Calculated properties

According to r2SCAN meta-GGA, rhombohedral Ti₅Mg₃C₂O₄ (R3m) has a formation energy of -1.98 eV atom⁻¹.
At the r2SCAN meta-GGA level, Cu2As3P (Pc) shows a formation energy of -0.03 eV atom⁻¹.
According to r²SCAN+rVV10, rhombohedral Al₂MgTe₂S₂ (R3̄m) has a formation energy of -1.04 eV atom⁻¹.
According to r²SCAN+rVV10, orthorhombic La₂Ge₅Si (Amm2) has a formation energy of -0.48 eV atom⁻¹.
At the r2SCAN meta-GGA level, YZrP (Pnma) shows a formation energy of -1.15 eV atom⁻¹.
According to r2SCAN meta-GGA, LiSc4Ru2Al (P4/mmm) has a formation energy of -0.49 eV atom⁻¹.
According to HSE06 hybrid DFT, trigonal MgGeTeO₆ (P312) has a formation energy of -1.65 eV atom⁻¹.
According to r2SCAN meta-GGA, cubic Al₂LuLi (F4̄3m) has a formation energy of -0.17 eV atom⁻¹.
At the r2SCAN meta-GGA level, KSb(PO4)2 (R-3) shows a formation energy of -2.17 eV atom⁻¹.
According to r²SCAN+D4, monoclinic GePSeS₂ (P2₁/c) has a formation energy of -0.24 eV atom⁻¹.
At the r²SCAN+rVV10 level, tetragonal HgPd₂ (I4₁/amd) shows a formation energy of -0.21 eV atom⁻¹.
At the r2SCAN meta-GGA level, LaCd2SbO6 (R3) shows a formation energy of -2.03 eV atom⁻¹.
At the r2SCAN meta-GGA level, trigonal TiHf₅Ba₆O₁₈ (P3̄m1) shows a formation energy of -3.61 eV atom⁻¹.
At the r2SCAN meta-GGA level, rhombohedral NiSi₄ (R3̄m) shows a formation energy of -0.18 eV atom⁻¹.
At the r2SCAN meta-GGA level, Ba(SCN)2 (I4cm) shows a formation energy of -0.52 eV atom⁻¹.
According to r²SCAN+D4, orthorhombic HgI₂ (Pna2₁) has a formation energy of -0.34 eV atom⁻¹. Measurements on HgI2 (red α, tetragonal, P42/nmc) find a formation enthalpy of -105.4 kJ/mol.